single Mo adatom on Co(0001) with Al in a quarter of its top layer
functional: RPBE
remark: the added element's arrangement is assumed
distance to the nearest Co atom (at its lowest site): 2.23 Å
height above the clean surface's outermost atom (at its lowest site): 1.38 Å
Bader charge (at its lowest site): 0.30 e
magnitude of its Hirshfeld spin moment (at its lowest site): 0.55 μB